{"compound": "CrIrBa₂O₆", "space_group": "Fm-3m, no. 225", "method": "PBE+U", "average volume per atom [Å^3/atom]": 13}